Q: What does revTPSS give for ZrSrO3 (space group Pm-3m) (cell parameters taken from SrTiO3)?
A: The directionally averaged hole effective mass (harmonic mean) is 0.569 m₀.

Q: What does PBEsol give for ZrHfN2O (space group Cm)?
A: The directionally averaged hole effective mass (harmonic mean) is 0.834 m₀.

Q: What does optB88-vdW give for BiInGa2O6 (space group R3)?
A: The directionally averaged hole effective mass (harmonic mean) is 1.845 m₀.

Q: What does PBE give for SnTiPbBaO6 (space group I-4)?
A: The directionally averaged hole effective mass (harmonic mean) is 1.155 m₀.